DFT results

| formula | space group | case | method | remark | result |
|---|---|---|---|---|---|
| TcCl3 | C2/m | sheet, 1 layer | DFT-r2SCAN | - | calculated VBM–CBM gap 0.0 eV |
| monoclinic Ga₆As₅Sb | Pm, monoclinic | - | DFT-r2SCAN | - | calculated largest E_g near the Fermi energy 0.427 eV; calculated energy gap between occupied and unoccupied states 0.427 eV |
| orthorhombic Ni₆GaAl₅ | Cmmm, orthorhombic | Va_Al[0] center (site 2 of 3), 36-atom host supercell | DFT-r2SCAN | - | density of electronic states g(E) within roughly 0.4 eV on either side of the Fermi level 0.492 states/eV per atom |
| MgGa2GeN4 | I-42m | (100) surface, 11.4 Å film | DFT-PBEsol | - | CBM depth below vacuum 5.8 eV |
| wurtzite BP (10-10) surface | - | slab thickness = 13.8 Å | DFT (LDA) | - | VBM depth below vacuum 5.1 eV |
| tetragonal CoAl₅ | I4/mcm, tetragonal | - | AM05 | - | density of electronic states g(E) within roughly 0.4 eV on either side of the Fermi level 0.328 states/eV per atom |
| orthorhombic Hf₃Zr₃Co₄Si₆ | Amm2, orthorhombic | Ni_Co center (site 2 of 2), site fraction 1/12 | DFT-PBEsol | - | ΔE_sub -0.1 eV |
| tetragonal YScAs | P4/nmm, tetragonal | - | HISS | - | density of electronic states g(E) within roughly 0.2 eV on either side of the Fermi level 0.534 states/eV per atom |
| tetragonal Ni₉Ga₂As | P4/mmm, tetragonal | - | DFT-r2SCAN | - | lattice constant a 3.534 Å; unit-cell edge length c 10.65 Å |
| tetragonal Au₂AgAl (110) surface | P4/mmm, tetragonal | slab thickness = 8.7 Å | HISS | - | work function 4.6 eV |
| tetragonal Co₄CuAl₅ | P4/mmm, tetragonal | Sn_Al center (site 1 of 3), 4% Sn-doped | DFT-r2SCAN | - | lattice constant a 2.836 Å; unit-cell edge length c 14.57 Å; ⟨d⟩ from the doped site to its 8 NNs 2.508 Å; relative variation of the volume per atom 1.319 % |
| rhombohedral Zr₃VTe₈ | R-3m, rhombohedral | - | rMS-RPBEl | - | density of electronic states g(E) within roughly 0.4 eV on either side of the Fermi level 0.411 states/eV per atom; spin polarization around the Fermi energy 39.08 %; max. atomic spin moment m_s 1.829 μ_B |
| YMoO3 | Pnma | (100) surface, 8.8 Å film | HSE12s | not the ground state | VBM depth below vacuum 3.9 eV |
| orthorhombic SrCaGaSi | Amm2, orthorhombic | - | r2SCAN+SOC | - | density of electronic states g(E) within roughly 0.4 eV on either side of the Fermi level 0.355 states/eV per atom |
| rhombohedral Sc₄Au₃Ge | R-3m, rhombohedral | - | PET-MAD-S 1.6 (machine-learned potential) | - | G_H 26.33 GPa; E_VRH 72.13 GPa; elastic modulus C11 147.7 GPa; elastic modulus C12 77.70 GPa; elastic modulus C13 65.14 GPa; elastic modulus C33 125.0 GPa |
| rhombohedral TiP₂S₆ | R3, rhombohedral | Va_Ti[0] center, 36-atom host supercell | r2SCAN+D3(BJ) | - | total spin moment per cell 4 μ_B; max. atomic spin moment m_s 0.282 μ_B |
| HfZr2NbN4 | R-3m | (11-20) surface, 4.8 Å film | DFT-r2SCAN | - | work function 3.3 eV |
| orthorhombic Ti₁₂C₃ON₂ | Cmm2, orthorhombic | - | HSE12s | - | density of electronic states g(E) within roughly 0.4 eV on either side of the Fermi level 0.372 states/eV per atom |
| trigonal Hf₃Zr₂S₆Se₄ | P3m1, trigonal | Sc_Zr center (next to 6 S), site fraction 1/6 | SCAN+rVV10 | doubtful: it includes the strain energy of another functional's geometry | ΔE_sub 0.7 eV |
| rhombohedral BaSr₂Lu₄O₉ | R32, rhombohedral | - | BEEF-vdW | doubtful: it includes the strain energy of another functional's geometry | energy relative to the composition-weighted average of Ba₃Lu₄O₉ and Sr₃Lu₄O₉ in their R32 forms -4.448 meV/atom |
| Fe5Pt2PdNi2 | P4/mmm | - | optB86b-vdW | - | density of electronic states g(E) within roughly 0.4 eV on either side of the Fermi level 0.874 states/eV per atom; spin polarization around the Fermi energy -52.42 %; max. atomic spin moment m_s 2.823 μ_B |
| monoclinic VMo₄ (100) surface | C2/m, monoclinic | slab thickness = 6.3 Å | DFT-PBEsol | - | surface energy 3.3 J/m^2 |
| cubic Mg₄AlNbO₈ | F-43m, cubic | Va_Al[0] center, pure-element reservoirs, 56-atom supercell | DFT-HSE06 | doubtful: it includes the strain energy of another functional's geometry | energy of formation 13.7 eV |
| β-Al2TiO5 | Cmcm | Mo substituting for Ti, 1 in 6 | DFT-r2SCAN | - | lattice constant a 3.589 Å; b 9.376 Å; unit-cell edge length c 9.733 Å; ⟨d⟩ from the doped site to its 6 NNs 2.026 Å; relative variation of the volume per atom 0.885 % |